DFT results

| compound | space group | system | theory | remark | result | experiment |
|---|---|---|---|---|---|---|
| TiMo3S4Se4 | #25 | - | r2SCAN+rVV10 | - | cell length a 3.263 angstrom; lattice parameter b 12.67 angstrom; c 5.686 angstrom | - |
| SrGa2H2 | #164 | neutral vacant Ga site (Va(Ga)), simulation box of 40 atoms | DFT (r2SCAN) | - | near-Fermi-level density of states (DOS, window half-width ≈ 0.4 eV) 0.086 states/eV per atom | - |
| montroydite (HgO) | #62 | N incorporated on the O sublattice (N(O)), site fraction 1/16 | PBE+D3(BJ) | - | M_tot per cell 1 Bohr magnetons | - |
| NaCl-type YBi | - | (001) face, 9.4 Å thick | DFT (r2SCAN) | doubtful: it includes the strain energy of another functional's geometry | E_surf 0.5 J/m2 | - |
| ordered Mg0.5Cd0.25Zn0.25S | #160 | Br incorporated on the S sublattice (Br(S)) (next to 3 Mg and 1 Zn), site fraction 1/16 | DFT (r2SCAN) | - | computed maximum bandgap in the neighbourhood of the Fermi energy 2.212 eV; computed E_LUMO − E_HOMO 0.000 eV | - |
| L12 Fe3Pd | Pm-3m | (111) surface, 6.5 Å film | DFT (r2SCAN) | - | near-Fermi-level density of states (DOS, window half-width ≈ 0.2 eV) 1.058 states/eV per atom; near-EF spin polarization -82.49 %; maximum local spin moment 3.116 Bohr magnetons | - |
| BiSbTe3 | - | neutral Bi on the Te site (Bi(Te)) (next to 2 Bi and 1 Sb) in a sheet, simulation box of 20 atoms | DFT (LDA) | doubtful | WF 5.0 eV | - |
| CoSBr | #59 | 2D sheet, 2 ML | DFT (r2SCAN) | doubtful: the gap is so narrow that the bands may be crossed or inverted | computed lowest direct bandgap 0.099 eV | - |
| AgPS3 | C2/m | (110) surface, 5.7 Å film | vdW-DF-cx | - | conduction band minimum below the vacuum level 4.0 eV | - |
| ordered Mg0.5Cd0.25Zn0.25O | #156 | neutral vacant Cd site (Va(Cd)), 32-atom supercell, referenced to the pure elements | PBE+D3(BJ) | doubtful: it includes the strain energy of another functional's geometry | E_f 4.8 eV | - |
| PbSnSTe | #160 | neutral vacant Te site (Va(Te)), simulation box of 28 atoms | DFT (r2SCAN) | - | average outward relaxation of the first-neighbor shell around the defect -0.173 angstrom; largest displacement of a host atom 0.726 angstrom | - |
| CSi3 | Pm | As substituting for Si (site 9 of 9), 1 in 18 | DFT (LDA) | - | near-Fermi-level density of states (DOS, window half-width ≈ 0.4 eV) 0.166 states/eV per atom | - |
| BiSbSe2Te | #160 | 2D sheet, 3 ML | PBE+D3(BJ) | - | conduction band minimum below the vacuum level 4.8 eV | - |
| YFe2Si2 | #139 | - | DFT (PBE) | - | near-Fermi-level density of states (DOS, window half-width ≈ 0.2 eV) 0.884 states/eV per atom | - |
| TiVO4 | Pc | neutral Ti vacancy, 36-atom cell | DFT (LDA) | - | near-Fermi-level density of states (DOS, window half-width ≈ 0.4 eV) 0.222 states/eV per atom; near-EF spin polarization 52.01 %; M_tot per cell 1.965 Bohr magnetons; maximum local spin moment 0.729 Bohr magnetons | - |
| NbP | I41md | (110) surface, 3.5 Å film | PW91 | - | WF 4.3 eV | - |
| ordered Cd0.5Zn0.5Te | #156 | (11-20) face, 8.8 Å thick | DFT (r2SCAN) | - | computed lowest direct bandgap 2.236 eV | - |
| Hf2Zr2TiWN6 | #5 | - | SevenNet-0 (machine-learned potential) | - | heat of formation -1.4 eV/atom | - |
| SnGe2SeTe2 | #156 | (11-20) face, 6.3 Å thick | DFT (PBEsol) | - | E_vac − E_VBM 4.6 eV | - |
| TaNbW2Si8 | P-1 | - | DFT (PBEsol) | - | volume 14 Å³ per atom | - |
| L11 NiCu | #166 | (10-10) face, 5.8 Å thick | WC | doubtful: it includes the strain energy of another functional's geometry | E_surf 2.3 J/m2 | - |
| TaNbO5 | #11 | neutral Nb interstitial (Nb(i)), simulation box of 28 atoms | DFT (PBE) | - | largest displacement of a host atom 0.829 angstrom | - |
| RuCoNiSi6 | #44 | - | PET-OMat-S (machine-learned potential) | - | compression modulus 163 GPa | - |
| InSbTe3 | - | sheet | DFT (LDA) | doubtful | WF 5.3 eV | - |
| ordered HfS1.5Se0.5 | - | 2D sheet | SCAN | - | computed electronic band gap 1.3 eV | - |
| SrGa4 | #139 | - | rev-vdW-DF2 | - | computed electronic band gap 0.0 eV | - |
| ordered In0.125Ga0.875Se | #156 | neutral vacant Ga site (Va(Ga)) (site 4 of 7), 48-atom supercell, referenced to the pure elements | PBE+D3(BJ) | - | E_f 2.6 eV | - |
| chalcopyrite MgSiAs2 | #122 | (110) face, 10.5 Å thick | CHGNet 0.3.0+D3(BJ) (machine-learned potential) | - | E_surf 0.7 J/m2 | - |
| ScTaRu2 | #225 | (110) face, 11.1 Å thick | r2SCAN+SOC | - | WF 4.3 eV | - |
| Pb2ZrSnO6 | #25 | - | DFT (PBEsol) | - | cell length a 4.105 angstrom; lattice parameter b 8.171 angstrom; c 4.191 angstrom; calculated density 8.508 g cm⁻³; mean nearest-neighbor separation 2.126 angstrom; mean separation ⟨d⟩ between zirconium and its 6 closest neighbors 2.085 angstrom | - |
| wurtzite CdTe | #186 | (11-20) face, 9.3 Å thick | PBE+D3(BJ) | - | conduction band minimum below the vacuum level 3.9 eV | CdTe (cubic, F-43m): electron affinity 4.28 eV |
| trigonal Te | #152 | neutral vacancy (Va(Te)), 27-atom supercell, referenced to the pure elements | PBE+D3(BJ) | doubtful | E_f 0.8 eV | Te (P3121): vacancy formation energy 0.8 eV (single crystal, approximate, from quenched-in acceptor concentration attributed to vacancies, quenching) |